## inverse spinel Zn2SnO4 (Imma, orthorhombic), Sn vacancy (V_Sn), under the most favorable growth conditions for the defect
r2SCAN with HSE06 band edges results
remark: further charges may be stable
E_f(q = +1, EF = E_VBM): 5.83 eV
E_f(q = 0, EF = E_VBM): 6.53 eV
E_f(q = -1, EF = E_VBM): 7.70 eV
E_f(q = -2, EF = E_VBM): 8.97 eV
E_f(q = -3, EF = E_VBM): 11.06 eV
E_f(q = -4, EF = E_VBM): 13.72 eV

## Ba5SnTe6 (C2/m), interstitial Te, in the growth that favours it most
r2SCAN+rVV10 with HSE06 band edges results
remark: further charges may be stable
E_form (EF at midgap): 1.39 eV

## W2C (P-31m, trigonal), dilute Au impurity
r2SCAN results
remark: it replaces W; with a chemical potential of 0.0 eV for the replaced atom
dissolution energy from the elemental solute: 2.61 eV

## MgHgO2 (C2/c), Hg vacancy
r2SCAN with HSE06 band edges results
remark: The perfect crystal gains by a distortion that a defect or a carrier set off in another calculation, so it is probably unstable at 0 K, and these numbers are for the undistorted form
unpaired electron number in the q = +1 state: 1
unpaired electron number in the q = 0 state: 0.00
unpaired electron number in the q = -1 state: 1
unpaired electron number in the q = -2 state: 0.00

## NiBi (Cmcm, orthorhombic), (110) surface, Bi termination above Ni
r2SCAN results
direction-averaged surface stress (tensile positive): -1.2 N/m

## BiTaO4 (Pnc2), (010) surface, ending in O over O and BiTa
r2SCAN results
specific surface energy: 0.59 J/m^2

## BaSi2O5 (Pnma), Cl on O's site, site 8d at 0.09 0.04 0.76
DD-RSH-CAM results
ε(+/-) − Ev: 6.62 eV
Ec − ε(+/-): 2.52 eV

## BaMgO2 (Cmcm, orthorhombic), Li replacing Mg (Li_Mg)
r2SCAN with HSE06 band edges results
remark: further charges may be stable
zero-phonon line for electron capture in charge state 0: 3.59 eV
Franck–Condon relaxation energy on electron trapping by the 0 charge state: 0.86 eV
average phonon energy for electron capture in charge state 0: 46 meV
lower-bound Huang-Rhys factor for capture of an electron by the defect with charge 0: 18.8
classical NMP barrier (e⁻ capture, initial charge state 0): 2.15 eV
PL peak position for radiative electron capture by the 0 charge state: 2.73 eV

## BAs (F-43m, cubic), Au diffusing interstitially, zinc-blende, q = -1
r2SCAN results
E_mig within the (1 1 -1) plane: 1.71 eV
migration barrier ΔEm in all three dimensions (upper limit): 1.87 eV

## TbHo3S6 (P2_1/m, monoclinic), Zr replacing Ho (Zr_Ho), Wyckoff site 2e at 0.16, 0.25, 0.58, growth conditions giving the lowest defect formation energy
r2SCAN with HSE06 band edges results
E_form (EF at midgap): -0.57 eV

## zinc-blende GaP (F-43m), interstitial H next to interstitial H
r2SCAN results
association energy (positive = bound) for H_i^{-} + H_i^{+} -> (H_i–H_i)^{0}: 2.20 eV

## HgCdS2 (Pmn2_1, orthorhombic), Sm replacing Hg (Sm_Hg), under the most favorable growth conditions for the defect
r2SCAN+rVV10 with HSE06 band edges results
E_f(q = +1, EF = E_VBM): -0.02 eV
E_f(q = 0, EF = E_VBM): 1.21 eV
E_f(q = -1, EF = E_VBM): 3.21 eV